Q: What does r2SCAN + SOC give for CuZrGe (space group Pnma, no. 62) (r2SCAN cell and atomic positions, with c > a > b)?
A: The ρ₀λ product along a (constant mean free path approximation) is 14.4 ×10⁻¹⁶ Ω m², the resistivity–mean free path product for transport along b, constant-λ approximation is 24.7 ×10⁻¹⁶ Ω m², the product of bulk resistivity and electron mean free path for current along c, with constant mean free path is 25.3 ×10⁻¹⁶ Ω m² and the product of bulk resistivity and electron mean free path ρ0λ (constant λ, conductivity averaged over directions) is 20.0 ×10⁻¹⁶ Ω m².

Task: estimate the LAK result for CdTi2C (space group P63/mmc, no. 194) (crystal structure from r2SCAN).
Answer: ρ₀λ product along a (constant mean free path approximation) 10.4 ×10⁻¹⁶ Ω m², product of bulk resistivity and electron mean free path for current along c, with constant mean free path 58.7 ×10⁻¹⁶ Ω m² and product of bulk resistivity and electron mean free path ρ0λ (constant λ, conductivity averaged over directions) 14.3 ×10⁻¹⁶ Ω m²

Q: What does r2SCAN + SOC give for LaZn2 (space group Imma) (r2SCAN structure, axes a < c < b)?
A: The ρ₀λ product along a (constant mean free path approximation) is 14.2 ×10⁻¹⁶ Ω m², the resistivity–mean free path product for transport along b, constant-λ approximation is 13.6 ×10⁻¹⁶ Ω m², the product of bulk resistivity and electron mean free path for current along c, with constant mean free path is 16.2 ×10⁻¹⁶ Ω m² and the product of bulk resistivity and electron mean free path ρ0λ (constant λ, conductivity averaged over directions) is 14.6 ×10⁻¹⁶ Ω m².

Q: What does PBEsol give for C15 NaPt2 (space group Fd-3m) (r2SCAN structure)?
A: The ρ₀ × λ, isotropic constant electron mean free path is 13.2 ×10⁻¹⁶ Ω m².

Task: estimate the LAK result for CoYC2 (space group Amm2, no. 38) (relaxed using the r2SCAN functional, a the shortest axis and c the longest).
Answer: ρ₀λ product along a (constant mean free path approximation) 20.9 ×10⁻¹⁶ Ω m², resistivity–mean free path product for transport along b, constant-λ approximation 34.6 ×10⁻¹⁶ Ω m², product of bulk resistivity and electron mean free path for current along c, with constant mean free path 35.8 ×10⁻¹⁶ Ω m² and product of bulk resistivity and electron mean free path ρ0λ (constant λ, conductivity averaged over directions) 28.7 ×10⁻¹⁶ Ω m²

Q: What does r2SCAN give for C15 Pd2Sr (crystal structure from r2SCAN)?
A: The ρ₀ × λ, isotropic constant electron mean free path is 31.4 ×10⁻¹⁶ Ω m².

Q: What does HSE06 give for Ni7Y3B2 (space group P63/mmc, no. 194) (crystal structure from r2SCAN)?
A: The ρ₀λ product along a (constant mean free path approximation) is 23.5 ×10⁻¹⁶ Ω m², the product of bulk resistivity and electron mean free path for current along c, with constant mean free path is 16.3 ×10⁻¹⁶ Ω m² and the product of bulk resistivity and electron mean free path ρ0λ (constant λ, conductivity averaged over directions) is 20.5 ×10⁻¹⁶ Ω m².

Q: What does HSE06 give for fcc Ca (crystal structure from r2SCAN)?
A: The ρ₀ × λ, isotropic constant electron mean free path is 12.9 ×10⁻¹⁶ Ω m².

Task: estimate the PBEsol result for Y3Ge5 (space group Fdd2) (r2SCAN structure, axes a < c < b).
Answer: ρ₀λ product along a (constant mean free path approximation) 29.5 ×10⁻¹⁶ Ω m², resistivity–mean free path product for transport along b, constant-λ approximation 18.4 ×10⁻¹⁶ Ω m², product of bulk resistivity and electron mean free path for current along c, with constant mean free path 55.3 ×10⁻¹⁶ Ω m² and product of bulk resistivity and electron mean free path ρ0λ (constant λ, conductivity averaged over directions) 28.2 ×10⁻¹⁶ Ω m²

Task: estimate the LAK result for YPb3 (space group Pm-3m) (r2SCAN structure).
Answer: ρ₀ × λ, isotropic constant electron mean free path 10.1 ×10⁻¹⁶ Ω m²

Q: What does r2SCAN + SOC give for D022 Al3Hf (space group I4/mmm) (r2SCAN structure)?
A: The ρ₀λ product along a (constant mean free path approximation) is 15.1 ×10⁻¹⁶ Ω m², the product of bulk resistivity and electron mean free path for current along c, with constant mean free path is 16.1 ×10⁻¹⁶ Ω m² and the product of bulk resistivity and electron mean free path ρ0λ (constant λ, conductivity averaged over directions) is 15.4 ×10⁻¹⁶ Ω m².

Task: estimate the LAK result for CsCl-type CdLu (space group Pm-3m, no. 221) (crystal structure from r2SCAN).
Answer: ρ₀ × λ, isotropic constant electron mean free path 12.2 ×10⁻¹⁶ Ω m²

Task: estimate the HSE06 result for TlSc3B (space group Pm-3m, no. 221) (crystal structure from r2SCAN).
Answer: ρ₀ × λ, isotropic constant electron mean free path 18.9 ×10⁻¹⁶ Ω m²

Task: estimate the LAK result for B33 HfPt (space group Cmcm) (r2SCAN structure, axes a < c < b) (remark: the lattice has imaginary phonons at 295 K in one or more functionals).
Answer: ρ₀λ product along a (constant mean free path approximation) 13.0 ×10⁻¹⁶ Ω m², resistivity–mean free path product for transport along b, constant-λ approximation 20.1 ×10⁻¹⁶ Ω m², product of bulk resistivity and electron mean free path for current along c, with constant mean free path 20.1 ×10⁻¹⁶ Ω m² and product of bulk resistivity and electron mean free path ρ0λ (constant λ, conductivity averaged over directions) 17.0 ×10⁻¹⁶ Ω m²

Q: What does r2SCAN give for Ti6Si2B (space group P-62m, no. 189) (crystal structure from r2SCAN)?
A: The ρ₀λ product along a (constant mean free path approximation) is 44.1 ×10⁻¹⁶ Ω m², the product of bulk resistivity and electron mean free path for current along c, with constant mean free path is 7.98 ×10⁻¹⁶ Ω m² and the product of bulk resistivity and electron mean free path ρ0λ (constant λ, conductivity averaged over directions) is 17.6 ×10⁻¹⁶ Ω m².

Task: estimate the HSE06 result for BiNi2Y5 (space group I4/mcm, no. 140) (crystal structure from r2SCAN).
Answer: ρ₀λ product along a (constant mean free path approximation) 32.0 ×10⁻¹⁶ Ω m², product of bulk resistivity and electron mean free path for current along c, with constant mean free path 32.7 ×10⁻¹⁶ Ω m² and product of bulk resistivity and electron mean free path ρ0λ (constant λ, conductivity averaged over directions) 32.3 ×10⁻¹⁶ Ω m²

Task: estimate the r2SCAN + SOC result for B2 OsZr (crystal structure from r2SCAN).
Answer: ρ₀ × λ, isotropic constant electron mean free path 21.3 ×10⁻¹⁶ Ω m²

Task: estimate the r2SCAN result for BiIn2 (space group P63/mmc, no. 194) (crystal structure from r2SCAN) (remark: without dispersion, so weakly bound layers or chains may lie too far apart).
Answer: ρ₀λ product along a (constant mean free path approximation) 13.8 ×10⁻¹⁶ Ω m², product of bulk resistivity and electron mean free path for current along c, with constant mean free path 13.3 ×10⁻¹⁶ Ω m² and product of bulk resistivity and electron mean free path ρ0λ (constant λ, conductivity averaged over directions) 13.6 ×10⁻¹⁶ Ω m²

Q: What does r2SCAN give for Sc4Rh7Ge6 (space group Im-3m) (r2SCAN structure)?
A: The ρ₀ × λ, isotropic constant electron mean free path is 21.1 ×10⁻¹⁶ Ω m².

Task: estimate the LAK result for Hf3Ir5B2 (space group P4/mbm) (r2SCAN structure).
Answer: ρ₀λ product along a (constant mean free path approximation) 403 ×10⁻¹⁶ Ω m², product of bulk resistivity and electron mean free path for current along c, with constant mean free path 5.57 ×10⁻¹⁶ Ω m² and product of bulk resistivity and electron mean free path ρ0λ (constant λ, conductivity averaged over directions) 16.3 ×10⁻¹⁶ Ω m²

Task: estimate the LAK result for Cu4CaP2 (space group P42/mnm, no. 136) (crystal structure from r2SCAN).
Answer: ρ₀λ product along a (constant mean free path approximation) 47.2 ×10⁻¹⁶ Ω m², product of bulk resistivity and electron mean free path for current along c, with constant mean free path 20.0 ×10⁻¹⁶ Ω m² and product of bulk resistivity and electron mean free path ρ0λ (constant λ, conductivity averaged over directions) 32.5 ×10⁻¹⁶ Ω m²

Q: What does r2SCAN give for B19 MoIr (space group Pmma) (remark: not checked against measurements; the phonons aren't converged)?
A: The ρ₀λ product along a (constant mean free path approximation) is 6.40 ×10⁻¹⁶ Ω m², the resistivity–mean free path product for transport along b, constant-λ approximation is 6.13 ×10⁻¹⁶ Ω m², the product of bulk resistivity and electron mean free path for current along c, with constant mean free path is 8.37 ×10⁻¹⁶ Ω m² and the directionally averaged resistivity–mean free path product, constant-λ approximation is 6.83 ×10⁻¹⁶ Ω m².

Task: estimate the LAK result for NiMg2La (space group Cmcm, no. 63) (relaxed using the r2SCAN functional, a the shortest axis and b the longest).
Answer: ρ₀λ product along a (constant mean free path approximation) 13.2 ×10⁻¹⁶ Ω m², resistivity–mean free path product for transport along b, constant-λ approximation 37.8 ×10⁻¹⁶ Ω m², product of bulk resistivity and electron mean free path for current along c, with constant mean free path 22.9 ×10⁻¹⁶ Ω m² and product of bulk resistivity and electron mean free path ρ0λ (constant λ, conductivity averaged over directions) 20.6 ×10⁻¹⁶ Ω m²

Q: What does TASK give for B2 AlOs (remark: not checked against measurements)?
A: The ρ₀ × λ, isotropic constant electron mean free path is 5.58 ×10⁻¹⁶ Ω m².

Q: What does HSE06 give for CuHfSiAs (space group P4/nmm, no. 129) (crystal structure from r2SCAN)?
A: The ρ₀λ product along a (constant mean free path approximation) is 23.4 ×10⁻¹⁶ Ω m², the product of bulk resistivity and electron mean free path for current along c, with constant mean free path is 84.5 ×10⁻¹⁶ Ω m² and the product of bulk resistivity and electron mean free path ρ0λ (constant λ, conductivity averaged over directions) is 30.8 ×10⁻¹⁶ Ω m².

Task: estimate the PBEsol result for GaSrGe (space group P63/mmc, no. 194) (crystal structure from r2SCAN).
Answer: ρ₀λ product along a (constant mean free path approximation) 33.0 ×10⁻¹⁶ Ω m², product of bulk resistivity and electron mean free path for current along c, with constant mean free path 19.7 ×10⁻¹⁶ Ω m² and product of bulk resistivity and electron mean free path ρ0λ (constant λ, conductivity averaged over directions) 27.0 ×10⁻¹⁶ Ω m²

Q: What does r2SCAN + SOC give for Pd2Be (space group I4/mmm) (remark: not checked against measurements)?
A: The ρ₀λ product along a (constant mean free path approximation) is 8.73 ×10⁻¹⁶ Ω m², the product of bulk resistivity and electron mean free path for current along c, with constant mean free path is 10.1 ×10⁻¹⁶ Ω m² and the directionally averaged resistivity–mean free path product, constant-λ approximation is 9.14 ×10⁻¹⁶ Ω m².

Q: What does HSE06 give for Pd5As (space group C2/m, no. 12) (relaxed using the r2SCAN functional, a the shortest axis and c the longest)?
A: The product of bulk resistivity and electron mean free path ρ0λ (constant λ, conductivity averaged over directions) is 15.7 ×10⁻¹⁶ Ω m².

Task: estimate the LAK result for Ni6Lu3Si2 (space group Im-3m, no. 229) (crystal structure from r2SCAN).
Answer: ρ₀ × λ, isotropic constant electron mean free path 59.3 ×10⁻¹⁶ Ω m²

Q: What does TASK give for alpha′-Ag3In (space group Pm-3m) (remark: not checked against measurements)?
A: The ρ₀ × λ, isotropic constant electron mean free path is 9.07 ×10⁻¹⁶ Ω m².

Task: estimate the LAK result for Cu2Sc (space group I4/mmm, no. 139) (crystal structure from r2SCAN).
Answer: ρ₀λ product along a (constant mean free path approximation) 13.5 ×10⁻¹⁶ Ω m², product of bulk resistivity and electron mean free path for current along c, with constant mean free path 16.5 ×10⁻¹⁶ Ω m² and product of bulk resistivity and electron mean free path ρ0λ (constant λ, conductivity averaged over directions) 14.3 ×10⁻¹⁶ Ω m²

Task: estimate the r2SCAN result for CdY2Ge2 (space group P4/mbm, no. 127) (crystal structure from r2SCAN).
Answer: ρ₀λ product along a (constant mean free path approximation) 39.3 ×10⁻¹⁶ Ω m², product of bulk resistivity and electron mean free path for current along c, with constant mean free path 21.3 ×10⁻¹⁶ Ω m² and product of bulk resistivity and electron mean free path ρ0λ (constant λ, conductivity averaged over directions) 30.7 ×10⁻¹⁶ Ω m²